DFT results

Compound, Symmetry, Functional, net magnetization [Bohr magnetons per atom]
SrCeBiAuO6, Pm, DFT (PBEsol), 0.00